Relaxed structures from a DFT study of As on Se's site at the Zn core of the 30° Shockley partial in ZnSe (F-43m)

They can include metastable forms and reference structures, such as a clean host or a free molecule. Learned potentials proposed many of the starting structures, and made any amorphous part.

Carriers that the clean core traps (288 Se and 288 Zn atoms, charge -1), relaxed in r2SCAN:
576
Lattice="21.4935 -19.6491 0.9503 20.2659 19.6491 -1.1305 0 0 16.0278" pbc="T T T"
Se 11.009 9.371 -0.536
Zn 27.239 10.265 -0.522
Se 27.237 12.692 -0.484
Se 15.691 6.11 -0.378
Zn 24.956 6.978 -0.412
Se 17.989 9.383 -0.378
Se 24.938 9.417 -0.43
Zn 13.331 10.176 -0.438
Zn 20.302 10.21 -0.376
Se 13.358 12.651 -0.435
Se 20.315 12.663 -0.355
Zn 15.686 13.458 -0.363
Zn 22.631 13.502 -0.387
Zn 22.724 3.687 -0.268
Se 22.665 6.134 -0.349
Zn 18.001 6.925 -0.345
Se 22.666 15.949 -0.318
Zn 18.074 16.757 -0.271
Se 25.246 -0.424 -0.069
Zn 20.611 0.407 -0.084
Zn 27.494 0.462 -0.091
Zn 13.694 0.389 -0.032
Se 16.163 -3.692 0.147
Zn 18.449 -2.866 0.084
Zn 25.427 -2.883 0.122
Se 27.865 -6.953 0.249
Se 30.205 -3.634 0.234
Se 13.918 -6.967 0.33
Zn 30.188 -6.136 0.326
Zn 11.545 -2.864 0.288
Zn 9.291 -6.144 0.541
Se 9.272 -3.729 0.614
Zn 32.556 -2.919 0.573
Se 37.233 -3.725 0.66
Zn 4.724 -2.849 0.747
Se 39.69 -0.429 0.804
Se 4.805 -0.401 0.854
Se 32.77 -0.422 0.852
Zn 37.411 0.412 0.854
Zn 9.39 0.279 1.049
Zn 2.54 0.429 0.951
Se 37.581 2.862 1.057
Zn 5.123 3.675 1.192
Zn 33.081 3.795 1.2
Se 33.065 6.212 1.27
Zn 30.74 0.668 1.393
Se 9.817 2.76 1.365
Zn 7.519 6.894 1.399
Se 30.753 3.036 1.451
Se 12.166 6.041 1.536
Zn 28.411 7.035 1.458
Se 28.407 9.458 1.469
Zn 26.085 13.515 1.533
Zn 12.173 3.533 1.59
Se 26.131 6.162 1.588
Zn 14.479 6.88 1.613
Se 14.495 9.356 1.573
Se 21.467 9.396 1.626
Zn 16.813 10.18 1.623
Zn 23.773 10.232 1.581
Se 16.84 12.645 1.64
Se 23.774 12.673 1.608
Se 16.956 2.849 1.725
Se 23.899 2.858 1.745
Zn 19.251 3.668 1.746
Zn 26.162 3.726 1.662
Se 19.187 6.122 1.665
Zn 21.489 6.947 1.653
Zn 19.162 13.475 1.654
Se 19.211 15.932 1.724
Zn 21.538 16.777 1.699
Se 21.786 -0.42 1.935
Se 28.709 -0.411 1.937
Zn 17.147 0.399 1.916
Zn 24.065 0.413 1.917
Se 14.88 -0.427 1.973
Se 24.251 -16.766 2.105
Zn 19.639 -15.946 2.132
Se 19.628 -3.683 2.097
Se 26.638 -3.678 2.146
Zn 14.973 -2.869 2.139
Zn 21.928 -2.871 2.085
Se 19.701 -13.494 2.207
Se 26.66 -13.505 2.224
Zn 22.026 -12.673 2.188
Se 22.041 -10.216 2.21
Zn 17.414 -9.389 2.248
Zn 24.364 -9.41 2.227
Se 17.383 -6.948 2.229
Se 24.354 -6.947 2.191
Zn 26.676 -6.153 2.237
Zn 19.689 -6.132 2.179
Zn 28.963 -2.898 2.195
Zn 15.122 -12.642 2.292
Se 29.019 -10.266 2.317
Se 15.103 -10.21 2.328
Se 31.355 -6.961 2.35
Zn 12.749 -6.134 2.334
Se 12.704 -3.716 2.285
Zn 31.34 -9.45 2.402
Zn 10.459 -9.384 2.481
Se 10.445 -6.963 2.528
Zn 33.69 -6.187 2.514
Se 33.736 -3.707 2.579
Zn 8.133 -2.822 2.627
Se 5.828 -3.707 2.734
Zn 36.087 -2.907 2.666
Se 36.235 -0.438 2.844
Zn 40.857 0.417 2.817
Se 1.378 -0.413 2.945
Zn 6.015 0.369 2.864
Zn 33.988 0.459 2.878
Se 8.224 -0.464 2.977
Zn 36.475 3.715 3.073
Se 6.263 2.841 3.195
Se 34.15 2.889 3.183
Zn 31.909 7.027 3.291
Zn 8.664 3.503 3.382
Se 8.672 6.03 3.406
Se 29.589 6.238 3.448
Zn 29.555 3.828 3.47
Zn 10.989 6.871 3.517
Se 11.005 9.361 3.468
Zn 27.239 10.265 3.485
Se 27.237 12.691 3.522
Se 13.434 2.797 3.633
Se 15.689 6.102 3.626
Zn 24.956 6.978 3.595
Se 17.988 9.381 3.629
Se 24.938 9.417 3.577
Zn 13.328 10.171 3.567
Zn 20.301 10.208 3.631
Se 13.356 12.647 3.571
Zn 15.685 13.457 3.643
Zn 22.631 13.501 3.621
Se 27.334 2.89 3.67
Zn 15.727 3.637 3.702
Zn 22.725 3.687 3.74
Se 22.665 6.133 3.658
Zn 17.998 6.921 3.66
Se 20.315 12.662 3.653
Se 22.666 15.948 3.691
Zn 18.074 16.757 3.735
Se 20.439 2.854 3.763
Se 11.443 -0.51 3.858
Se 18.325 -0.418 3.938
Se 25.247 -0.425 3.938
Zn 20.607 0.406 3.923
Zn 27.495 0.462 3.916
Zn 13.651 0.324 3.98
Se 20.769 -16.777 4.127
Zn 23.106 -15.949 4.111
Se 23.118 -3.684 4.101
Zn 18.444 -2.865 4.09
Zn 25.429 -2.884 4.129
Se 23.172 -13.49 4.189
Zn 18.565 -12.665 4.219
Zn 25.506 -12.685 4.221
Se 18.567 -10.217 4.246
Se 25.528 -10.218 4.235
Zn 20.883 -9.401 4.215
Se 20.861 -6.948 4.186
Zn 16.211 -6.125 4.233
Zn 23.174 -6.142 4.187
Se 16.154 -3.686 4.151
Se 30.205 -3.632 4.241
Se 16.246 -13.491 4.283
Zn 13.941 -9.389 4.339
Zn 27.86 -9.426 4.302
Se 13.914 -6.96 4.332
Se 27.864 -6.946 4.255
Zn 30.189 -6.134 4.334
Zn 11.562 -2.843 4.327
Se 11.626 -10.198 4.467
Zn 9.286 -6.13 4.552
Se 9.271 -3.721 4.611
Zn 32.557 -2.919 4.58
Se 37.232 -3.726 4.666
Zn 4.724 -2.851 4.758
Se 39.69 -0.429 4.81
Se 4.805 -0.402 4.876
Se 32.77 -0.422 4.859
Zn 37.412 0.412 4.86
Zn 2.54 0.427 4.962
Se 37.582 2.862 5.064
Zn 5.111 3.679 5.184
Zn 33.081 3.796 5.208
Se 33.065 6.213 5.277
Zn 30.744 0.668 5.417
Se 9.898 2.766 5.438
Zn 7.513 6.907 5.375
Se 30.753 3.037 5.458
Se 12.185 6.085 5.542
Zn 28.411 7.034 5.465
Se 28.406 9.457 5.476
Zn 26.092 13.52 5.538
Zn 12.206 3.604 5.588
Se 26.131 6.162 5.595
Zn 14.501 6.899 5.617
Se 14.501 9.37 5.58
Se 21.468 9.398 5.633
Zn 16.819 10.187 5.629
Zn 23.774 10.236 5.588
Se 16.842 12.65 5.646
Se 23.779 12.678 5.615
Se 16.951 2.849 5.729
Zn 26.162 3.726 5.669
Se 19.185 6.122 5.672
Zn 21.488 6.948 5.659
Zn 19.163 13.477 5.661
Se 19.21 15.933 5.731
Zn 21.535 16.778 5.706
Zn 10.274 0.279 5.767
Se 23.899 2.858 5.752
Zn 19.247 3.668 5.752
Se 21.786 -0.42 5.941
Se 28.709 -0.411 5.945
Zn 17.148 0.401 5.929
Zn 24.065 0.412 5.923
Se 14.882 -0.43 5.99
Se 24.245 -16.767 6.112
Zn 19.641 -15.946 6.139
Se 19.627 -3.683 6.101
Zn 21.927 -2.872 6.09
Se 19.702 -13.494 6.215
Se 26.656 -13.502 6.225
Zn 22.027 -12.674 6.196
Se 22.042 -10.216 6.218
Zn 24.365 -9.411 6.235
Se 17.383 -6.948 6.233
Se 24.354 -6.947 6.2
Zn 26.676 -6.154 6.247
Zn 19.688 -6.132 6.185
Se 26.638 -3.679 6.155
Zn 14.982 -2.869 6.157
Zn 28.963 -2.898 6.202
Zn 15.121 -12.641 6.298
Se 29.018 -10.258 6.315
Se 15.102 -10.209 6.333
Zn 17.413 -9.389 6.254
Zn 12.752 -6.149 6.349
Se 12.715 -3.73 6.303
Zn 31.342 -9.452 6.407
Se 31.356 -6.962 6.356
Zn 10.459 -9.388 6.487
Se 10.445 -6.967 6.532
Zn 33.691 -6.188 6.52
Se 33.737 -3.707 6.586
Zn 8.164 -2.855 6.646
Se 5.843 -3.696 6.742
Zn 36.088 -2.907 6.674
Zn 40.853 0.418 6.824
Se 8.213 -0.436 6.905
Se 36.236 -0.438 6.851
Zn 5.981 0.444 6.872
Zn 33.989 0.458 6.884
Se 1.371 -0.413 6.953
Zn 36.475 3.716 7.08
Se 6.275 2.885 7.192
Se 34.151 2.888 7.189
Zn 31.908 7.028 7.299
Zn 8.673 3.621 7.369
Se 8.666 6.101 7.4
Zn 29.555 3.829 7.478
Se 29.588 6.238 7.455
Zn 11.001 6.882 7.531
Se 11.009 9.371 7.478
Zn 27.239 10.265 7.492
Se 27.237 12.692 7.53
Se 13.445 2.828 7.639
Se 15.691 6.11 7.636
Zn 24.956 6.978 7.602
Se 17.989 9.383 7.636
Se 24.938 9.417 7.584
Zn 13.331 10.176 7.576
Zn 20.302 10.21 7.638
Se 13.358 12.651 7.579
Zn 22.631 13.502 7.627
Se 27.334 2.89 7.678
Zn 15.747 3.648 7.716
Zn 22.724 3.687 7.746
Se 22.665 6.134 7.664
Zn 18.001 6.925 7.669
Se 20.315 12.663 7.659
Zn 15.686 13.458 7.651
Se 22.666 15.949 7.696
Zn 18.074 16.757 7.743
Se 20.438 2.854 7.769
Se 11.451 -0.464 7.937
Se 18.331 -0.419 7.945
Se 25.246 -0.424 7.945
Zn 20.611 0.407 7.93
Zn 27.494 0.462 7.923
Zn 13.694 0.389 7.982
Se 20.769 -16.777 8.135
Zn 23.106 -15.948 8.121
Se 23.117 -3.683 8.108
Zn 18.449 -2.866 8.098
Zn 25.427 -2.883 8.136
Se 23.174 -13.49 8.197
Zn 18.564 -12.665 8.226
Zn 25.511 -12.689 8.23
Se 25.53 -10.221 8.244
Zn 20.882 -9.4 8.221
Se 20.86 -6.947 8.193
Zn 16.214 -6.131 8.24
Zn 23.173 -6.142 8.194
Se 16.163 -3.692 8.161
Se 30.205 -3.634 8.248
Se 16.245 -13.491 8.289
Se 18.566 -10.217 8.253
Zn 13.942 -9.395 8.348
Zn 27.864 -9.437 8.313
Se 13.918 -6.967 8.344
Se 27.865 -6.953 8.263
Zn 30.188 -6.136 8.34
Zn 11.545 -2.864 8.302
Se 11.625 -10.198 8.475
Zn 9.291 -6.144 8.555
Se 9.272 -3.729 8.627
Zn 32.556 -2.919 8.587
Se 37.233 -3.725 8.674
Zn 4.724 -2.849 8.761
Se 39.69 -0.429 8.818
Se 4.805 -0.401 8.868
Se 32.77 -0.422 8.866
Zn 37.411 0.412 8.868
Zn 2.54 0.429 8.965
Zn 9.39 0.279 9.063
Se 37.581 2.862 9.071
Zn 5.123 3.675 9.206
Zn 33.081 3.795 9.214
Se 33.065 6.212 9.284
Zn 30.74 0.668 9.406
Se 9.817 2.76 9.379
Zn 7.519 6.894 9.413
Se 30.753 3.036 9.464
Zn 28.411 7.035 9.472
Se 28.407 9.458 9.483
Zn 26.085 13.515 9.547
Zn 12.173 3.533 9.604
Se 12.166 6.041 9.55
Se 26.131 6.162 9.602
Zn 14.479 6.88 9.627
Se 14.495 9.356 9.587
Se 21.467 9.396 9.64
Zn 16.813 10.18 9.637
Zn 23.773 10.232 9.595
Se 23.774 12.673 9.622
Se 16.956 2.849 9.739
Zn 26.162 3.726 9.676
Se 19.187 6.122 9.679
Zn 21.489 6.947 9.667
Se 16.84 12.645 9.654
Zn 19.161 13.475 9.668
Se 19.212 15.932 9.738
Zn 21.538 16.777 9.713
Se 23.899 2.858 9.758
Zn 19.251 3.668 9.76
Se 21.786 -0.42 9.949
Zn 17.147 0.399 9.93
Zn 24.065 0.413 9.931
Se 14.88 -0.427 9.987
Se 28.709 -0.411 9.951
Se 24.251 -16.766 10.119
Zn 19.639 -15.946 10.146
Se 19.628 -3.683 10.111
Zn 21.928 -2.871 10.099
Se 19.701 -13.494 10.221
Se 26.66 -13.505 10.237
Zn 22.026 -12.673 10.202
Se 22.041 -10.216 10.224
Zn 24.364 -9.41 10.241
Se 17.383 -6.948 10.243
Se 24.354 -6.947 10.205
Zn 19.689 -6.132 10.193
Se 26.638 -3.678 10.16
Zn 14.973 -2.869 10.153
Zn 28.963 -2.898 10.209
Zn 15.122 -12.642 10.306
Se 29.019 -10.266 10.331
Se 15.103 -10.21 10.342
Zn 17.414 -9.389 10.262
Zn 26.676 -6.153 10.251
Zn 12.749 -6.134 10.348
Se 12.704 -3.716 10.299
Zn 31.34 -9.45 10.416
Se 31.355 -6.961 10.364
Zn 10.459 -9.384 10.495
Se 10.445 -6.962 10.542
Zn 33.69 -6.187 10.528
Se 33.736 -3.706 10.593
Zn 8.133 -2.822 10.641
Se 5.828 -3.707 10.748
Zn 36.087 -2.907 10.68
Zn 40.857 0.417 10.831
Se 36.235 -0.438 10.858
Zn 6.015 0.369 10.878
Zn 33.988 0.458 10.891
Se 8.224 -0.464 10.991
Se 1.378 -0.413 10.959
Zn 36.475 3.715 11.087
Se 6.263 2.841 11.209
Se 34.15 2.888 11.197
Zn 31.909 7.027 11.305
Zn 8.664 3.503 11.396
Se 8.672 6.03 11.42
Zn 29.555 3.828 11.484
Se 29.589 6.238 11.462
Zn 10.989 6.871 11.531
Se 11.005 9.361 11.482
Zn 27.239 10.265 11.499
Se 27.237 12.691 11.536
Se 13.434 2.797 11.647
Se 15.689 6.102 11.64
Zn 24.956 6.978 11.609
Se 17.988 9.381 11.643
Se 24.938 9.417 11.591
Zn 13.328 10.171 11.581
Zn 20.301 10.209 11.645
Se 13.356 12.647 11.585
Zn 22.631 13.501 11.635
Se 27.334 2.89 11.684
Zn 15.727 3.637 11.716
Se 22.665 6.133 11.672
Zn 17.998 6.921 11.674
Se 20.315 12.662 11.667
Zn 15.684 13.457 11.657
Se 22.666 15.948 11.705
Zn 18.074 16.757 11.749
Se 20.439 2.854 11.777
Zn 22.725 3.687 11.754
Se 11.443 -0.51 11.872
Zn 20.607 0.406 11.937
Zn 27.495 0.462 11.93
Se 18.325 -0.418 11.952
Se 25.247 -0.425 11.952
Zn 13.651 0.324 11.994
Se 20.769 -16.777 12.141
Zn 23.106 -15.949 12.125
Se 23.118 -3.684 12.115
Zn 18.444 -2.865 12.104
Zn 25.429 -2.884 12.143
Se 23.172 -13.49 12.202
Zn 18.565 -12.665 12.233
Zn 25.506 -12.685 12.234
Se 25.528 -10.218 12.249
Zn 20.883 -9.401 12.229
Se 20.861 -6.948 12.2
Zn 16.211 -6.125 12.247
Zn 23.174 -6.142 12.201
Se 16.154 -3.686 12.164
Se 16.246 -13.491 12.297
Se 18.567 -10.217 12.26
Zn 27.86 -9.426 12.316
Se 13.914 -6.96 12.346
Se 27.864 -6.946 12.269
Zn 30.189 -6.134 12.348
Se 30.205 -3.632 12.255
Zn 11.562 -2.843 12.341
Zn 13.941 -9.389 12.353
Se 11.626 -10.198 12.481
Zn 9.286 -6.13 12.566
Se 9.271 -3.721 12.625
Zn 32.556 -2.919 12.594
Se 37.232 -3.726 12.68
Zn 4.724 -2.851 12.772
Se 39.69 -0.429 12.823
Se 4.805 -0.402 12.89
Se 32.77 -0.422 12.874
Zn 37.412 0.412 12.874
Zn 2.54 0.427 12.976
Se 37.582 2.862 13.078
Zn 5.111 3.68 13.198
Zn 33.081 3.796 13.222
Se 33.065 6.213 13.291
Zn 30.745 0.668 13.43
Zn 7.513 6.907 13.388
Se 9.898 2.766 13.452
Se 30.753 3.036 13.472
Zn 28.411 7.034 13.479
Se 28.406 9.457 13.49
Zn 12.206 3.604 13.602
Se 12.185 6.085 13.556
Se 26.131 6.161 13.609
Zn 14.501 6.899 13.631
Se 14.501 9.37 13.594
Se 21.468 9.398 13.646
Zn 16.819 10.187 13.643
Zn 23.774 10.236 13.601
Se 23.779 12.678 13.629
Zn 26.092 13.52 13.552
Se 16.951 2.849 13.743
Zn 26.162 3.725 13.683
Se 19.185 6.122 13.685
Zn 21.488 6.948 13.673
Se 16.842 12.65 13.66
Zn 19.163 13.477 13.675
Se 19.21 15.933 13.744
Zn 21.535 16.778 13.72
Zn 10.274 0.28 13.781
Se 23.899 2.858 13.766
Zn 19.247 3.668 13.766
Zn 17.148 0.401 13.943
Zn 24.065 0.413 13.937
Se 14.882 -0.43 14.004
Se 21.786 -0.42 13.955
Se 28.709 -0.411 13.959
Se 24.245 -16.767 14.126
Se 19.627 -3.683 14.115
Zn 21.927 -2.872 14.104
Zn 19.641 -15.946 14.153
Se 19.702 -13.494 14.229
Se 26.656 -13.502 14.239
Zn 22.027 -12.674 14.21
Se 22.042 -10.216 14.232
Zn 24.365 -9.411 14.249
Se 17.383 -6.948 14.247
Se 24.354 -6.947 14.213
Zn 19.688 -6.132 14.199
Se 26.638 -3.679 14.169
Zn 14.982 -2.869 14.171
Zn 28.963 -2.898 14.216
Zn 15.121 -12.64 14.312
Se 29.018 -10.258 14.329
Se 15.102 -10.209 14.347
Zn 17.413 -9.389 14.268
Zn 26.676 -6.154 14.261
Se 12.715 -3.73 14.317
Zn 31.342 -9.452 14.421
Se 31.356 -6.962 14.37
Zn 12.752 -6.149 14.363
Zn 10.459 -9.388 14.501
Se 10.445 -6.967 14.546
Zn 33.691 -6.188 14.534
Se 33.737 -3.707 14.6
Zn 8.164 -2.855 14.66
Zn 36.088 -2.907 14.688
Se 5.843 -3.696 14.756
Zn 40.852 0.418 14.838
Se 8.213 -0.436 14.918
Se 36.236 -0.438 14.865
Zn 5.981 0.444 14.886
Zn 33.989 0.458 14.898
Se 1.371 -0.413 14.967
Zn 36.475 3.716 15.094
Se 6.275 2.885 15.206
Se 34.151 2.888 15.203
Zn 31.908 7.028 15.313
Zn 8.673 3.621 15.383
Se 8.666 6.101 15.414
Zn 29.555 3.828 15.492
Se 29.588 6.238 15.469
Zn 11.001 6.882 15.545
Se 13.445 2.828 15.653
Se 27.334 2.89 15.692
Zn 15.747 3.648 15.73
Se 20.438 2.854 15.782
Se 11.451 -0.464 15.951
Se 18.331 -0.419 15.958
Se 20.769 -16.777 16.149
Zn 23.106 -15.948 16.135
Se 23.117 -3.683 16.122
Se 23.174 -13.49 16.211
Zn 18.564 -12.665 16.239
Zn 25.511 -12.689 16.244
Zn 20.882 -9.4 16.235
Se 20.86 -6.947 16.207
Zn 23.173 -6.142 16.208
Se 16.245 -13.49 16.303
Se 18.566 -10.217 16.267
Se 25.53 -10.221 16.258
Zn 27.864 -9.437 16.327
Zn 16.214 -6.131 16.254
Zn 13.942 -9.395 16.362
Se 11.625 -10.198 16.489
